{"formula": "HgMnSbI6", "sg": "P312", "xc": "r²SCAN+U+rVV10", "N(E_F) with SOC [per eV per atom]": 0.28}
{"formula": "LaNiAuSn2", "sg": "P4/nmm", "xc": "r²SCAN", "N(E_F) with SOC [per eV per atom]": 0.38}
{"formula": "La5Ir2In2", "sg": "Cmce", "xc": "r²SCAN", "N(E_F) with SOC [per eV per atom]": 0.74}
{"formula": "Cu7Au3Al4", "sg": "C2/m", "xc": "r²SCAN", "N(E_F) with SOC [per eV per atom]": 0.29}
{"formula": "PbAc3Te2", "sg": "Immm", "xc": "r²SCAN+rVV10", "N(E_F) with SOC [per eV per atom]": 0.35}
{"formula": "Ba2PdAu3Sb4", "sg": "P-4m2", "xc": "r²SCAN+rVV10", "N(E_F) with SOC [per eV per atom]": 0.39}
{"formula": "Yb2PdGe6", "sg": "Amm2", "xc": "r²SCAN", "N(E_F) with SOC [per eV per atom]": 1.31}
{"formula": "Sc2AuAl", "sg": "Amm2", "xc": "r²SCAN", "N(E_F) with SOC [per eV per atom]": 0.59}
{"formula": "Ta4Mn", "sg": "I4/m", "xc": "r²SCAN", "N(E_F) with SOC [per eV per atom]": 0.81, "binding energy per atom relative to free atoms (SOC included) [eV atom⁻¹]": 6.66}
{"formula": "BaLa2Ir", "sg": "R-3m", "xc": "r²SCAN", "N(E_F) with SOC [per eV per atom]": 0.74}
{"formula": "Ti6AuC4", "sg": "Cmcm", "xc": "r²SCAN", "N(E_F) with SOC [per eV per atom]": 0.36}
{"formula": "Ag2Au7Al2", "sg": "Imm2", "xc": "r²SCAN", "N(E_F) with SOC [per eV per atom]": 0.27}